DFT results

| Compound | Case | Method | Remark | Result |
|---|---|---|---|---|
| unsupported 8-cation-layer HfO<sub>2</sub> (-101) slab cleaved from the monoclinic P21/c phase | 2 O removed per 35 Å² of each surface, with 2 F added in place of each | r²SCAN+rVV10 | not checked against measurements | mean interplanar spacing of cation planes 1 and 2 over both film surfaces, indexed from each surface inwards 1.974 angstrom; mean interplanar spacing of cation planes 2 and 3 over both film surfaces, indexed from each surface inwards 1.986 angstrom; mean interplanar spacing of cation planes 3 and 4 over both film surfaces, indexed from each surface inwards 1.970 angstrom; mean interplanar spacing of cation planes 4 and 5 over both film surfaces, indexed from each surface inwards 1.978 angstrom |
| unsupported 12-cation-layer (001) slab cleaved from ferroelectric o-ZrO<sub>2</sub> (Pca21) | polar axis [001], coverage of 2 H<sub>2</sub>O per 27 Å² on each face, with 1 H⁺ per 27 Å² shifted from the positive face to the negative face | r²SCAN+rVV10 | not checked against measurements | out-of-plane distance between metal-ion layers 1 and 2, numbered from the positively poled face 2.537 angstrom; out-of-plane distance between metal-ion layers 2 and 3, numbered from the positively poled face 2.529 angstrom; out-of-plane distance between metal-ion layers 3 and 4, numbered from the positively poled face 2.539 angstrom; out-of-plane distance between metal-ion layers 4 and 5, numbered from the positively poled face 2.538 angstrom; out-of-plane distance between metal-ion layers 5 and 6, numbered from the positively poled face 2.539 angstrom; out-of-plane distance between metal-ion layers 6 and 7, numbered from the positively poled face 2.540 angstrom |
| freestanding Hf<sub>0.5</sub>Zr<sub>0.5</sub>O<sub>2</sub> membrane with (011) faces and 3 cation layers, derived from the centrosymmetric Pbcn polymorph | indices based on a 4.9 × 5.7 × 5.2 Å unit cell, layered Hf/Zr ordering, bare surfaces | r²SCAN+rVV10 | not checked against measurements; it may have no barrier to the lower form; only metastable | cation sublattice layer spacing L1–L2 (L1 at the face with the higher vacuum level E<sub>vac</sub>) 1.762 angstrom; cation sublattice layer spacing L2–L3 (L1 at the face with the higher vacuum level E<sub>vac</sub>) 1.763 angstrom |